Simulation summary

ordered V3Sn0.75Ge0.25 (space group Pmmm) by r2SCAN meta-GGA -> theoretical band gap 0.00 eV
HgPdIr2O6 (space group Cmmm) by r2SCAN meta-GGA -> theoretical band gap 0.00 eV
Sr2YBiO6 (space group P21/c) by HSE06 hybrid DFT -> theoretical band gap 3.82 eV
La3IrPt2Sn3 (space group P-62m) by HSE06 hybrid DFT -> theoretical band gap 0.00 eV
PbNdInCl6 (space group P-31c) by HSE06 hybrid DFT (remark: 4f levels left out) -> theoretical band gap 4.31 eV
Ba2LaAg5O6 (space group C2/m) by r2SCAN meta-GGA -> theoretical band gap 1.23 eV
AgBiCr4O14 (space group I4) by HSE06 hybrid DFT -> theoretical band gap 3.18 eV
CaLaFeSnO6 (space group Pc) by HSE06 hybrid DFT -> theoretical band gap 3.79 eV
NiV2O6 (space group P42/mnm) by HSE06 hybrid DFT -> theoretical band gap 1.54 eV
AgRh5Se8 (space group F-43m) by HSE06 hybrid DFT -> theoretical band gap 0.00 eV
Y5Te (space group P4/mmm) by r2SCAN meta-GGA -> theoretical band gap 0.00 eV
LaPt2Zn3 (space group P6/mmm) by r2SCAN meta-GGA -> theoretical band gap 0.00 eV